DFT results

With PBEsol, we obtain for the P_O defect in rutile SnO₂ (No. 136) (q = +3, P displaced from the lattice site on relaxation, similar to a vacancy–interstitial complex) an on-site force constant of P along the softest direction of 18.5 eV/Å², an on-site force constant of P along the intermediate principal axis of 22.2 eV/Å² and a largest eigenvalue of the on-site force-constant matrix of P of 29.4 eV/Å².
With PBEsol, we obtain for the Pᵢ defect in As1 Ga1 (in the q = -1 charge state) (remark: from a small supercell, whose images affect the defect strongly) an on-site force constant of P along the softest direction of 6.1 eV/Å², an on-site force constant of P along the intermediate principal axis of 10.3 eV/Å² and a largest eigenvalue of the on-site force-constant matrix of P of 15.7 eV/Å².